DFT results

Compound & Symmetry & Case & Method & Remark & Result \\
\hline
monoclinic FeMn₂ & C2/c, monoclinic & - & MACE-MPA-0 (machine-learned potential) & without LO-TO splitting & maximum zone-center phonon frequency (no LO-TO splitting) 231 cm⁻¹ \\
Pb2GeBr6 & P-31m & sheet, 4 layers & HSE03 & - & IP 6.64 eV \\
trigonal Nb₂S₅Te₃W₂ & P3m1, trigonal & substitutional Bi on the Nb site (site 2 of 2), 1 in 6 & r²SCAN+D3(BJ) & - & length of lattice vector a 3.378 Å; c-axis length 26.34 Å; doped-site bond distance d_avg, averaged over the 3 nearest neighbours 2.670 Å; relative change in mean atomic volume 1.721 % \\
rhombohedral Co₄Fe (0001) & R3̄m, rhombohedral & 4.0 Å film & DFT-PBEsol & - & surface energy 2.94 J m⁻² \\
tetragonal Rh₅SiZn₄ (101) & P4/mmm, tetragonal & 8.7 Å film & DFT-PBEsol & - & electron work function 4.32 eV \\
cubic AlOs (110) & Pm3̄m, cubic & 6.4 Å film & r²SCAN+rVV10 & - & electron work function 4.94 eV \\
monoclinic Ga₈S₃SeTe₄ & Pm, monoclinic & substitutional Bi on the Te site (site 4 of 4), 1 in 8 & PET-OMat-S (machine-learned potential) & doubtful: it includes the strain energy of another functional's geometry & ΔE_sub 1.34 eV \\
hexagonal Co₂RuSc₃Sn₃ (101̄0) & P6̄2m, hexagonal & 19.2 Å film & DFT-PBEsol & - & electron work function 4.09 eV \\
HfTi2NbN4 & P4mm & Cr substituting for Ti (site 1 of 2), 1 in 8 & DFT-HSE06 & doubtful: it includes the strain energy of another functional's geometry & ΔE_sub 2.71 eV \\
tetragonal AsScTe & P4/nmm, tetragonal & neutral As antisite on the Sc site, 24-atom cell, from the pure elements & r²SCAN+SOC & doubtful: it includes the strain energy of another functional's geometry & defect formation energy 4.69 eV \\
tetragonal BaCu₂InS₄ & I4̄2m, tetragonal & - & rev-vdW-DF2 & - & density of electronic states g(E) within roughly 0.4 eV on either side of the Fermi level 0.344 states/eV per atom \\
monoclinic NiPtSi₈Ti₆ & Pm, monoclinic & neutral Ni antisite on the Si site (site 7 of 8), 32-atom cell & DFT-r2SCAN & - & mean radial displacement of the defect's first coordination shell (positive outward) 0.002 Å; largest host-atom relaxation distance 0.219 Å \\
tetragonal O₄Sr₂Ta & I4/mmm, tetragonal & - & N12 & - & density of electronic states g(E) within roughly 0.4 eV on either side of the Fermi level 0.350 states/eV per atom \\
RbCl2F & P4/mmm & - & DFT-r2SCAN & - & calculated band gap 2.73 eV \\
trigonal Al₅Ga & P3̄m1, trigonal & substitutional In on the Ga site, 1 in 4 & PBEsol+D3(BJ) & - & density of electronic states g(E) within roughly 0.4 eV on either side of the Fermi level 0.411 states/eV per atom \\
monoclinic Ag₂F₈RhSr & P2/m, monoclinic & - & DFT-HSE06 & - & density of electronic states g(E) within roughly 0.4 eV on either side of the Fermi level 0.149 states/eV per atom; spin polarization around the Fermi energy -92.64 %; maximum site-projected spin moment 0.263 μB \\
delta-Al₃Pd₂ & P3̄m1, trigonal & substitutional Zr on the Al site (6-fold site), 3.7% Zr & DFT-r2SCAN & - & density of electronic states g(E) within roughly 0.4 eV on either side of the Fermi level 0.232 states/eV per atom \\
cubic Ba₃Pd₄Zn₄ (100) & I4̄3m, cubic & 7.9 Å film & DFT-HSE06 & - & calculated band gap 0.00 eV \\
hexagonal B₂BaLaPt₈ & P6/mmm, hexagonal & neutral B antisite on the Pt site (6-fold site), 36-atom cell & DFT-r2SCAN & - & density of electronic states g(E) within roughly 0.4 eV on either side of the Fermi level 0.347 states/eV per atom \\
monoclinic SeTe₂Zn₃ (010) & Cc, monoclinic & 6.3 Å film & DFT-HSE06 & - & surface energy 0.33 J m⁻² \\
tetragonal CdMgS₄Zn₂ & I4̄2m, tetragonal & - & DFT-PBEsol & - & hole effective mass mh* harmonically averaged over directions 0.428 m₀; Hill-averaged shear modulus GH 24.14 GPa; VRH Young's modulus 64.80 GPa; C11 85.12 GPa; C12 58.66 GPa; C13 59.06 GPa \\
Y3NiAl3Ge2 & P-62m & (10-10) surface, 11.9 Å film & PET-OMat-S (machine-learned potential) & - & surface energy 1.04 J m⁻² \\
hexagonal AsAuSr & P6̄m2, hexagonal & neutral As antisite on the Au site, 24-atom cell, from the pure elements & DFT-r2SCAN & - & defect formation energy 1.03 eV \\
monoclinic Al₂Cs₂P₂S & C2/m, monoclinic & - & r²SCAN+rVV10+SOC & doubtful: it includes the strain energy of another functional's geometry & ΔHf -1.01 eV atom⁻¹ \\
TaMo2CN2 & P-6m2 & neutral N vacancy, 24-atom cell, from the pure elements & rev-vdW-DF2 & doubtful: it includes the strain energy of another functional's geometry & defect formation energy 3.87 eV \\
cubic BRh₆Sc₂ (111) & Fm3̄m, cubic & 9.1 Å film & DFT-r2SCAN & - & electron work function 4.57 eV \\
rhombohedral F₆FrRu (112̄0) & R3̄m, rhombohedral & 12.2 Å film & HLE17 & - & maximum site-projected spin moment 2.210 μB \\
orthorhombic As₄Ga₄InSb & Imm2, orthorhombic & - & DFT-r2SCAN & - & electron effective mass 0.03 m₀ \\
rhombohedral gallium(II) sulfide (GaS) & R3̄m, rhombohedral & substitutional Ti on the Ga site, 1 in 14 & PBEsol+DMFT & - & maximum PM-phase persistent d-shell moment 0.972 μB; largest equal-time local magnetic moment of any d shell 1.525 μB \\
tetragonal B₂CHoRh₂ & I4/mmm, tetragonal & - & DFT-PBEsol & not the ground state & atomic volume 12.0 Å³ per atom \\
CsCl-type AlPt (110) & - & 10.8 Å film & vdW-DF-cx & - & electron work function 4.92 eV \\
orthorhombic Al₄CoNi₃ & Cmmm, orthorhombic & substitutional Zn on the Al site, 6.25% Zn & DFT-r2SCAN & - & density of electronic states g(E) within roughly 0.4 eV on either side of the Fermi level 0.370 states/eV per atom; spin polarization around the Fermi energy -8.61 %; maximum site-projected spin moment 1.085 μB \\